{"formula": "Ca5MgSe6", "sg": "Cm", "xc": "HSE06", "remark": "doubtful: it includes the strain energy of another functional's geometry", "ΔH_mix relative to MgSe (F-43m) and CaSe (F-43m) [meV per atom]": 12.77}